Calculated properties

Compound & System & Theory & Remark & Hf 4f7/2 binding energy shift relative to the substrate peak [eV] & Final-state contribution to the Hf 4f7/2 core-level shift relative to the substrate peak [eV] \\
\hline
non-crystalline HfO$_2$ carrying 6.7 OH per nm² of surface & surface Hf atom (bonded to 6 O, and to O of the adsorbate; 3.3 Å below the adsorbate-free surface's top heavy atom) beside intact adsorbed Co(CO)3(NO), adsorbed at an areal density of 0.84/nm² & r²SCAN ΔSCF on r²SCAN+rVV10 geometries & its lab check passed, but had no case like this; one small patch, and a learned potential made the glass; less sure, as electrons probably drifted into a level that the hole pulls down; less sure for a transition metal in a compound & 0.31 & 0.10 \\